Within r²SCAN+rVV10, HfWSi4 [Amm2] (remark: doubtful: it includes the strain energy of another functional's geometry) is found to have a formation energy of -0.18 eV/atom. Within r2SCAN meta-GGA, NbW2VSi5 [Cm] is found to have a formation energy of -0.24 eV/atom. 4H-SiC was studied in r2SCAN meta-GGA, where its formation energy equals -0.36 eV/atom. In the lab, it shows a formation enthalpy of -66.6 kJ/mol (4H). Within PET-OMat-S (machine-learned potential), RuAuGe2 [Pmn2_1] is found to have a formation energy of -0.06 eV/atom. Within PBE+rVV10L, TiIrBr6 [C2/c] (remark: doubtful: it includes the strain energy of another functional's geometry) is found to have a formation energy of -0.94 eV/atom. BiAlO3 [R3m] was studied in AM05 (remark: doubtful: it includes the strain energy of another functional's geometry), where its formation energy equals -2.08 eV/atom. Within r2SCAN meta-GGA, ordered In0.5Ga0.5Sb [Cm] (ordered Cm structure with 39% unlike-atom pairs) (remark: doubtful: it includes the strain energy of another functional's geometry) is found to have a formation energy of -0.21 eV/atom. RbCs4I3Br2 [P4/mmm] was studied in DFT (PBEsol), where its formation energy equals -2.01 eV/atom. Within DFT (PBEsol), TiSnSi2O8 [C2] is found to have a formation energy of -2.46 eV/atom. Within PBE+D3(BJ), WMoS2Te2 [P-6m2] is found to have a formation energy of -0.53 eV/atom. Ge7C [Cm] was studied in AM05 (remark: doubtful: it includes the strain energy of another functional's geometry), where its formation energy equals 0.28 eV/atom. NaBa3VO6 [R-3c] was studied in PBE+U, where its formation energy equals -2.77 eV/atom. Na7CrP4 [Pmn21] was studied in DFT (PBE), where its formation energy equals -0.34 eV/atom. SnTiTe4 [P-3m1] was studied in SevenNet-l3i5 (machine-learned potential) (remark: doubtful: it includes the strain energy of another functional's geometry), where its formation energy equals -0.37 eV/atom. Within MACE-MPA-0 (machine-learned potential), WTa5Cr2N8 [C2/m] is found to have a formation energy of -0.77 eV/atom. CuScF2Br2 [P4mm] was studied in PET-MAD-S 1.6 (machine-learned potential) (remark: doubtful: it includes the strain energy of another functional's geometry), where its formation energy equals -2.35 eV/atom. InAg4Cd2Sn [R-3m] was studied in DFT (PBE), where its formation energy equals 0.02 eV/atom. ZrSiO4 [P2_1/c] was studied in SevenNet-l3i5 (machine-learned potential), where its formation energy equals -2.82 eV/atom. As measured, ZrSiO4 (phase not stated) has a formation enthalpy of -2033.4 kJ/mol (298 K). Within r2SCAN meta-GGA, Li7Au2N3 [R-3m] is found to have a formation energy of -0.34 eV/atom. Ge2BiGaTe5 [P3m1] (ordered P3m1 structure with 30% unlike-atom pairs) was studied in rev-vdW-DF2, where its formation energy equals -0.13 eV/atom. Within DFT-LDA, CoZnO2 [Cm] (remark: doubtful: it includes the strain energy of another functional's geometry) is found to have a formation energy of -1.17 eV/atom. Within r²SCAN+rVV10, Hf6AlSiC4 [P-6m2] (remark: doubtful: it includes the strain energy of another functional's geometry) is found to have a formation energy of -0.99 eV/atom. Within PBE+U, KNa3MnO4 [P-1] is found to have a formation energy of -1.72 eV/atom. GdIr4C4 [P4_2/n] was studied in PBE+U, where its formation energy equals 0.32 eV/atom. Within SCAN, LaCd2 [P6/mmm] (remark: doubtful: it includes the strain energy of another functional's geometry) is found to have a formation energy of -0.46 eV/atom. Within optB88-vdW, CoV2 [Fm-3m] is found to have a formation energy of 0.30 eV/atom. Ca2SeTe [P-6m2] was studied in r2SCAN meta-GGA, where its formation energy equals -2.03 eV/atom. Within r²SCAN+D3(BJ), Mg2PCl [R3m] is found to have a formation energy of -1.01 eV/atom. Pb2In2Se5 [P-3m1] was studied in DFT-LDA, where its formation energy equals -0.48 eV/atom. ordered PbCdS1.75Se0.25 [Cm] was studied in PET-OMat-S (machine-learned potential), where its formation energy equals -0.51 eV/atom. Cu2Cr2V2O11 [C2/m] was studied in PBE+U, where its formation energy equals -1.72 eV/atom. In4Al2As5Sb [Cm] was studied in DFT-LDA (remark: doubtful: it includes the strain energy of another functional's geometry), where its formation energy equals -0.24 eV/atom.